formula, theory, remark, result
cubic GeTe(100) covered by MgF₂(100), r2SCAN+rVV10 with HSE06 band edges, -, valence-band offset (MgF₂ minus GeTe) -6.97 eV; conduction-band offset (MgF₂ minus GeTe) 2.38 eV
PtAs₂(100) covered by SiC(100) [F4̄3m], r2SCAN+rVV10 with HSE06 band edges, -, valence-band offset (SiC minus PtAs₂) -1.48 eV; conduction-band offset (SiC minus PtAs₂) 0.0253 eV
CaMg₂As₂(0001) covered by YNbO₄(010), r2SCAN+rVV10 with HSE06 band edges, -, valence-band offset (YNbO₄ minus CaMg₂As₂) -4.74 eV; conduction-band offset (YNbO₄ minus CaMg₂As₂) -1.40 eV
ZnAs₂(100) covered by AlInN₂(100) [wurtzite (11-20)], r2SCAN+rVV10 with HSE06 band edges, -, valence-band offset (AlInN₂ minus ZnAs₂) -1.79 eV; conduction-band offset (AlInN₂ minus ZnAs₂) -0.152 eV
AlN(112̄0) covered by MgB₉N(0001), r2SCAN+rVV10 with HSE06 band edges, -, valence-band offset (MgB₉N minus AlN) 1.94 eV; conduction-band offset (MgB₉N minus AlN) -1.35 eV
Ca₂ZnN₂(001) covered by cubic ZnS(100), r2SCAN+rVV10 with HSE06 band edges, -, valence-band offset (ZnS minus Ca₂ZnN₂) -1.36 eV; conduction-band offset (ZnS minus Ca₂ZnN₂) 0.448 eV
Cu₂WS₄(001) covered by Ar(100), r2SCAN+rVV10 with HSE06 band edges, -, valence-band offset (Ar minus Cu₂WS₄) -4.66 eV; conduction-band offset (Ar minus Cu₂WS₄) 3.45 eV
YF₃(101) covered by ε-GaSe(0001), r2SCAN+rVV10 with HSE06 band edges, -, valence-band offset (GaSe minus YF₃) 5.14 eV; conduction-band offset (GaSe minus YF₃) -3.39 eV
SrSiO₃(111̄) covered by ScNiSb(110), r2SCAN+rVV10 with HSE06 band edges, -, valence-band offset (ScNiSb minus SrSiO₃) 4.71 eV; conduction-band offset (ScNiSb minus SrSiO₃) -1.39 eV
P-3m1 La2O2S(0001) on Cmcm La3TaO7(110), r2SCAN+rVV10 with HSE06 band edges, -, valence-band offset (La₂O₂S minus La₃TaO₇) 0.305 eV; conduction-band offset (La₂O₂S minus La₃TaO₇) -0.540 eV
SrTiO₃(110) covered by NdAlO₃(101̄4), r2SCAN+rVV10 with HSE06 band edges, 4f levels left out, valence-band offset (NdAlO₃ minus SrTiO₃) -0.220 eV; conduction-band offset (NdAlO₃ minus SrTiO₃) 2.12 eV
ZnO(112̄0) covered by MnSe(100), r2SCAN+rVV10 with HSE06 band edges, -, valence-band offset (MnSe minus ZnO) 2.17 eV; conduction-band offset (MnSe minus ZnO) 1.84 eV